Within the study of adsorption in BEEF-vdW (on RPBE's structures), the (112) facet of tantalum monophosphide [I41md, tetragonal] is found to have a Bayesian error estimate σ for the adsorption energy of nitrogen (BEEF-vdW) of 0.23 eV. Within the study of adsorption in BEEF-vdW (on RPBE's structures), the (0001) surface of AlTi2Nb26S48 [P-31m] (slab: large) is found to have a Bayesian error estimate σ for the adsorption energy of nitrogen (BEEF-vdW) of 0.21 eV. The (0001) surface of Ru2Rh3 [R-3m] was studied in the study of adsorption in BEEF-vdW (on RPBE's structures), where its Bayesian error estimate σ for the adsorption energy of nitrogen (BEEF-vdW) equals 0.25 eV, its Bayesian error estimate σ for the adsorption energy of oxygen (BEEF-vdW) equals 0.21 eV and its BEEF-vdW ensemble uncertainty in the adsorption energy difference between N and O equals 0.28 eV.